Simulation summary

amorphous GeS2, one H2O molecule; PBE0-D3(BJ) on r²SCAN+rVV10 geometries (remark: not checked against measurements; a learned potential made the glass; in some cells a lower path may be missing, or what the saddle joins is unconfirmed, or the barrier is only a lower bound for its path, or one of the path's saddles is unconfirmed, so the barrier may be too low, or the top is approximate, as no saddle converged); activation energy for permeation, from the gas phase to the top of the easiest path through the glass (median of 5 cells) -0.13 eV; median E_a for diffusion (highest transition state on the easiest route through the glass vs. the most stable site, n = 5 cells) 0.49 eV
indium on the aluminum site near the interface of a-Al2O3 on a-In3GaZn2O8, 0.3 Å from interface 1 in a-Al2O3, coordinated by 4 O; HSE06 (remark: one site in one model; a charge may be bound only by the small cell; this method missed its lab check); A_iso(17O) of the atom with the highest spin population, q = +1 -52.2 MHz
gaseous Ni(OH)(hfac), name: (hexafluoroacetylacetonato)(hydroxo)nickel; B2GP-PLYP-D3(BJ)//ωB97X-D3(BJ) (remark: not checked against measurements); ionisation energy (vertical) 10.36 eV; EA_v 2.41 eV; AEA 2.60 eV; vertical detachment energy of the anion 2.88 eV
non-crystalline In-Ga oxide of metal composition In:Ga = 2:1, O atom (bonded to 3 In and 1 Ga at 2.00 to 2.21 Å), defect-free, melt-quenched sample 7; HSE06 on r²SCAN geometries (remark: such values missed their lab check; a learned potential made the glass); ¹⁷O quadrupole coupling constant (C_Q) -2.84 MHz
Ti5Si3 (P63/mcm), point defect He_i, ground-state configuration, He adjacent to 3 Ti; r2SCAN (remark: rough, from a coarse k-mesh); V_rel 4.1 Å^3
gas-phase ligand exchange Cu(acac)2 + Al(CH3)3 → Cu(acac)(CH3) + Al(acac)(CH3)2, acac: acetylacetonate; transition-state theory with Eckart tunneling on PW6B95-D3(BJ)//ωB97X-D3(BJ) (remark: not checked against measurements; overstated, as the saddle lies below the reactants); log10(k_∞/cm³ molecule⁻¹ s⁻¹) at 100 °C -15.1; log10(k_∞/cm³ molecule⁻¹ s⁻¹) at 200 °C -15.3; log10(k_∞/cm³ molecule⁻¹ s⁻¹) at 300 °C -15.3; log10(k_∞/cm³ molecule⁻¹ s⁻¹) at 400 °C -15.3
HfO2(-111) (monoclinic, hydroxylated, 2.3 terminal OH nm⁻² + 2.3 bridging OH nm⁻²), O atom (in C2CoNO3; bonded to C; one of 2 alike) of the adsorbed product of the step Co(CO)3(NO) → Co(CO)2(NO)* + CO, θ = 0.76 nm⁻²; r²SCAN+rVV10 (remark: the product may have lower forms); length of the O–C bond 1.15 Å; height along the surface normal, measured from the adsorbate-free slab's topmost heavy atom 1.7 Å
non-crystalline In-Ga oxide of metal composition In:Ga = 1:5, Ga atom (bonded to 5 O; to 4 O without the defect; 2.58 Å from the defect) at interstitial H (charge -1; as a hydroxyl; nearest metals Ga at 2.5 Å, Ga at 2.5 Å, Ga at 2.6 Å, Ga at 2.6 Å and Ga at 2.9 Å); HSE06 on r²SCAN geometries (remark: such values missed their lab check; a learned potential made the glass; metals trap two of the electrons, and in HSE06 such forms are almost never as stable as charge +1; includes a lasting rearrangement of the glass); C_Q(⁷¹Ga) -17.0 MHz
Mo(CH2CHCH2)Cp(CO)2 adsorbed on Mo(321) precovered with 10.8 H per nm², 1.67 nm² cell; rev-vdW-DF2 (remark: an adsorbate's ring lies on the surface, and has nearly left its metal); d_max(C-C) within the adsorbate 1.48 Å; maximum C–O bond distance in the adsorbate 1.30 Å
amorphous InGaZnO_x (In/Ga/Zn molar ratio 1/3/6), O atom (bonded to 1 Ga and 3 Zn; 3.94 Å from the defect) at interstitial H (charge -1; as H on metal; nearest metals Zn at 1.6 Å, Zn at 1.8 Å, Ga at 2.5 Å, Zn at 3.1 Å and Zn at 3.3 Å); r2SCAN (remark: not checked against measurements; a learned potential made the glass; usually not the lowest form at this charge; without the cell's charged background, about 0.2 eV higher per unit of positive charge; with the core hole its sign may differ); O 1s BE shift (initial state only) vs. mean O BE of the defect-free film -0.40 eV; defect-induced initial-state shift in the O 1s binding energy of the same atom -0.50 eV
Si4O5N2 on Si(001), Si dangling bond (backed by three Si, a model of the Pb1 centre) with added Br near the interface, 1.1 Å into the Si from interface 2; HISS (remark: one site in one model; shallow levels aren't counted; a lower structure may be missing); charge state stable for all Fermi levels in the Si band gap 0.00 e
polar o-phase (Pca21) HfO2 (100) film with 6 layers of metal ions and vacuum on both sides, polar axis c, unpassivated 1×2 cell, 1 Ti replacing Hf in a 51 Å² cell, dopants in the surface layer of cations; r²SCAN+rVV10 (remark: not checked against measurements); average change in bond vectors upon doping, cation layer 1 counted from the surface near the dopants 0.52 Å; average change in bond vectors upon doping, cation layer 2 counted from the surface near the dopants 0.23 Å; average change in bond vectors upon doping, cation layer 3 counted from the surface near the dopants 0.09 Å; average change in bond vectors upon doping, cation layer 4 counted from the surface near the dopants 0.02 Å; average change in bond vectors upon doping, cation layer 5 counted from the surface near the dopants 0.01 Å; average change in bond vectors upon doping, cation layer 6 counted from the surface near the dopants 0.01 Å
a-InGaZnO4 (low density, 5.53 g/cc), Ga atom (bonded to 4 O; to 5 O without the defect; 2.44 Å from the defect) at an O vacancy with one H 4.3 Å away (charge +1; as H on metal; the missing O was bonded to 3 Ga and 1 Zn; the metals nearest to the vacant site are Ga at 2.1 Å, Zn at 2.2 Å, Ga at 2.4 Å, Ga at 2.5 Å and Ga at 3.1 Å); LAK on r²SCAN geometries (remark: such values missed their lab check; a learned potential made the glass; the structure isn't a minimum in HSE06); C_Q(⁷¹Ga) -16.0 MHz
amorphous As2Se3, reaction As-As + H2 → As-H + H-As of one molecule with one As-As bond, at one 2.54 Å bond picked for a low transition state, with the attacked As bonded to 2 Se and 1 As, and the leaving As to 2 Se and 1 As at angles of 84° and 99° to the bond; PBE0-D3(BJ) on r²SCAN+rVV10 geometries (remark: a learned potential made the glass); theoretical E_g (Γ point, unreacted cell without the molecule) 2.58 eV; theoretical E_g (supercell, Γ, pre-reaction complex) 2.56 eV; theoretical cell bandgap at the Γ point after the reaction 2.58 eV
Ni substitution for Cu at the (112)[1-10] symmetric tilt GB in CuAl2 (θ phase), solute coverage of one atom per 0.83 nm²; PBEsol (remark: not checked against measurements); solute binding energy at the most stable site relative to a substitutional site in bulk CuAl2, negative if bound -0.28 eV
acid ionization of [Rh(NH3)(H2O)5]³⁺ in water to H⁺ and the conjugate base [Rh(NH3)(OH)(H2O)4]²⁺; PBE0-D3(BJ)/SMD//B3LYP-D4 with no outer waters and a literature proton hydration energy (remark: the same calculation in ωB97M-V/SMD missed its lab check; the method's mean absolute error on like measurements is 4.1 log units); dissociation constant (pKa, 25 °C) -2.7